First-principles data

compound & space group & case & measured & method & remark & result \\
\hline
NiClI & - & free-standing 2D crystal & - & DFT-PBEsol & doubtful & VBM depth below vacuum 6.02 eV \\
Hg$_3$SeTe$_2$ & P3m1 & ε_[0001] = -2.4%, uniaxial & - & DFT-PBEsol & - & volume 32.3 Å³ per atom \\
Sc$_2$PbB$_2$S$_7$ & R32 & - & - & DFT-PBEsol & doubtful: it includes the strain energy of another functional's geometry & ΔE$_f$ -0.84 eV per atom \\
bismuth manganese iron oxide Bi$_2$MnFeO$_6$ & R3 & - & - & LAK & - & magnetization M 0.77 μB per atom \\
Sn$_3$Si$_3$N$_8$ & P$\bar{6}$ & - & - & PET-MAD-S 1.6 (machine-learned potential) & - & volume 13.1 Å³ per atom \\
orthorhombic tridymite (silica) & C222$_1$ & - & SiO2 (amorphous, fused silica): band gap 9.0 eV (298 K) & PBE0@PBE & - & calculated bandgap energy 8.10 eV \\
Fe$_{2}$BiAlO$_{6}$ & No. 146 & uniaxially strained by -0.75% along [0001] & - & SCAN & - & magnetization M 0.00 μB per atom \\
cubic perovskite rubidium manganese fluoride & Pm$\bar{3}$m & same cell size and shape as RbVF$_3$ & - & RPBE & - & max. atomic spin moment m$_s$ 4.487 Bohr magnetons \\
HfTi2Ni2Si3 & Pm & +2% biaxial strain in the (001) plane & - & DFT-PBEsol & - & unit cell dimension a 4.703 angstrom; b lattice parameter 3.751 angstrom; cell parameter along the c axis 6.514 angstrom; mass density 6.931 g cm⁻³; average distance from each atom to its closest neighbor 2.374 angstrom; minimum first-shell distance around Si 2.267 angstrom \\
Ge$_4$O$_5$ & I4/m & - & - & DFT-PBE & - & mass density 4.620 g cm⁻³; average distance from each atom to its closest neighbor 1.989 angstrom; unit cell dimension a 8.444 angstrom; cell parameter along the c axis 3.735 angstrom; ⟨d⟩ from the Ge site to its 6 NNs 2.410 angstrom \\
WC-type NbN & P-6m2 & at 5 GPa & NbN (WC type, P-6m2) at ambient pressure: a = 2.95 Å (Nb-rich limit of homogeneity range); NbN (phase not stated) at ambient pressure: density 8.47 g/cm³ & DFT-PBE & - & unit cell dimension a 2.944 angstrom; cell parameter along the c axis 2.868 angstrom; mass density 8.249 g cm⁻³; average distance from each atom to its closest neighbor 2.224 angstrom; minimum first-shell distance around N 2.224 angstrom; distance from N to its farthest first-shell neighbor 2.224 angstrom \\
In$_2$CS & P3m1 & - & - & DFT-HSE06 & - & calculated bandgap energy 0.56 eV \\
cubic diamond (carbon) & - & -1% isotropic strain within the (001) plane & unstrained C (diamond, Fd-3m): hole mass 0.75 m_e (300 K, density-of-states) & DFT-r2SCAN & - & m$_h$* (harmonic average over directions) 0.318 m_e; strain-induced change in total energy 4.328 meV per atom; average in-plane stress (tensile positive) -12.53 GPa \\
tantalum vanadium oxide TaVO$_5$ & Pm & same cell size and shape as TaNbO$_5$ & - & DFT-r2SCAN & - & calculated E$_g$^dir 1.126 eV \\
trigonal selenium & - & - & - & DFT-PBE & - & lowest q = 0 optical phonon frequency ν$_{opt}$ (minus sign if imaginary) 91.07 cm-1 \\
TiVHg intermetallic & I4mm & - & - & PET-OMat-S (machine-learned potential) & - & C$_{11}$ 195.1 GPa; C$_{12}$ 57.16 GPa; C$_{13}$ 90.65 GPa; C$_{33}$ 157.5 GPa; C$_{44}$ -16.06 GPa \\
Au$_3$Pd$_3$Sn$_2$ intermetallic & Pm & - & - & DFT-PBE & - & ΔE$_f$ -0.28 eV per atom \\
BiSbSe3 & - & sheet, -1% uniaxial strain along a shortest lattice vector & - & DFT (LDA) & doubtful & VBM depth below vacuum 5.90 eV \\
HfVS4 & - & sheet & - & DFT-PBEsol & - & electronic DOS in a window of about ±0.2 eV centered on the Fermi energy 0.469 states/eV per atom; spin polarization ratio near the Fermi energy 77.63 %; max. atomic spin moment m$_s$ 0.885 Bohr magnetons \\
lead zinc selenide PbZnSe$_2$ & - & free-standing 2D crystal, biaxial strain ε$_∥$ = +1.5% & - & DFT-PBE & - & lowest q = 0 optical phonon frequency ν$_{opt}$ (minus sign if imaginary) 14.66 cm-1 \\
cobalt ruthenium silicide Co$_2$RuSi$_6$ & P$\bar{3}$m1 & - & - & MACE-MPA-0 (machine-learned potential) & without LO-TO splitting & ω$_{max}$(Γ) 355 cm-1 \\
manganese sulfate & Cmcm & +0.75% isotropic strain within the (100) plane & - & DFT (LDA) & - & m$_e$* 1.89 m_e \\
ReSSe & - & free-standing 2D crystal & - & DFT-PBEsol & - & work function φ 4.25 eV \\
WGeSiO$_6$ & P2 & -1.6% isotropic strain within the (010) plane & - & rev-vdW-DF2 & - & strain-induced change in total energy 2.703 meV per atom; average in-plane stress (tensile positive) -1.491 GPa \\
AlInPSb & P3m1 & - & - & PW91 & - & electronic DOS in a window of about ±0.2 eV centered on the Fermi energy 0.071 states/eV per atom \\
TiMoRu$_2$ intermetallic & P4/mmm & - & - & PET-MAD-S 1.6 (machine-learned potential) & without LO-TO splitting & ω$_{max}$(Γ) 286 cm-1 \\
AgCu3InBi & P-6m2 & - & - & DFT-PBE & - & ΔE$_f$ 0.26 eV per atom \\
AuCuSnBi intermetallic & P3m1 & - & - & DFT-PBE & - & ΔE$_f$ -0.04 eV per atom \\
indium aluminum nitride In$_3$AlN$_4$ & P$\bar{4}$3m & - & - & GW (G₀W₀@PBE) & - & calculated bandgap energy 1.10 eV \\
scandium tantalate & P$\bar{4}$m2 & at 2.5 GPa & - & DFT (LDA) & - & volume 9.9 Å³ per atom \\
Pb2SbTaO6 & Pmm2 & - & - & vdW-DF-cx & - & ΔE$_f$ -1.81 eV per atom \\
copper indium diselenide & R3m & -2.25% biaxial strain in (10$\bar{1}$0), no Poisson relaxation & - & MACE-MPA-0 (machine-learned potential) & - & strain-induced change in total energy 9.282 meV per atom; average in-plane stress (tensile positive) -2.766 GPa \\